1. Ti2FeRu5B2 in #127: r2SCAN formation energy -0.54 eV atom⁻¹
2. KNa2BrF2 in #123: HSE06 theoretical direct gap Eg^dir 5.78 eV
3. NaIn2Cl3 in #139: HSE06 theoretical E_gap 2.78 eV
4. CrTeI in Pmmn: PBE volume per atom 34.7 Å³/atom
5. HoErN2 in #166: r2SCAN+rVV10 volume per atom 14.1 Å³/atom
6. CeThP2 in #123: PBE formation energy -1.56 eV atom⁻¹
7. Ni9Sn in #65: r2SCAN density ρ 9.45 g/cc, energy above the convex hull of competing phases 38 meV/atom, atomization energy per atom 4.53 eV atom⁻¹, electronic density of states at the Fermi level N(EF) 1.02 per eV per atom
8. B6P2O11 in #5: PBE formation energy -2.11 eV atom⁻¹
9. Lu2In in #62: r2SCAN formation energy -0.41 eV atom⁻¹
10. CsCrBr2Cl in #9: r2SCAN+rVV10 formation energy -1.61 eV atom⁻¹
11. SrZrTe3 in #62: r2SCAN+rVV10 volume per atom 31.9 Å³/atom
12. Rb2AgFeCl6 in Fm-3m: r2SCAN+U theoretical direct gap Eg^dir 1.18 eV
13. MgNiMnO4 in #91, element: Mg: r2SCAN+U average binding energy of the Mg atoms 7.22 eV atom⁻¹, average voltage for complete magnesium deintercalation 3.61 V, (V_filled − V_empty)/V_empty for Mg insertion 14.0 %, decomposition energy after full magnesium extraction (negative if stable) 166 meV/atom, voltage averaged over the extraction of all magnesium 3.61 V
14. Pb2Cl3F in #132: HSE06 volume per atom 26.0 Å³/atom
15. ordered CaGa1.5Al0.5 in #156: r2SCAN compression modulus 55 GPa
16. Ba2SiTe4 in #11, ion: Ba, by: vacancy, directions: 1: a learned potential (on structures that it relaxed and DFT didn't) Ba vacancy migration barrier along the lowest-energy path (machine-learning potential) 0.96 eV
17. CsTlF2 in #11: r2SCAN+rVV10 density ρ 6.67 g/cc, atomization energy per atom 3.62 eV atom⁻¹
18. Li3CuO2 in P42/mnm: r2SCAN density ρ 3.04 g/cc, energy above the convex hull of competing phases 140 meV/atom, atomization energy per atom 3.89 eV atom⁻¹
19. Li5Cu3Re8O32 in #143: HSE06 magnetic moment per atom 0.00 μ_B/atom
20. KMnCl4 in #14: r2SCAN+U+rVV10 density ρ 2.47 g/cc, energy above the convex hull of competing phases 63 meV/atom
21. BaZn6Al2 in R-3m: r2SCAN density ρ 5.66 g/cc, energy above the convex hull of competing phases 96 meV/atom, atomization energy per atom 2.15 eV atom⁻¹, electronic density of states at the Fermi level N(EF) 0.20 per eV per atom
22. Ba3MnSe4 in I-43m: r2SCAN volume per atom 30.2 Å³/atom
23. RbFe2F6 in Fmmm: r2SCAN+U density ρ 3.97 g/cc, energy above the convex hull of competing phases 45 meV/atom, electronic density of states at the Fermi level N(EF) 0.33 per eV per atom
24. monoclinic strontium aluminate: r2SCAN density ρ 3.56 g/cc, energy above the convex hull of competing phases -7 meV/atom, atomization energy per atom 6.23 eV atom⁻¹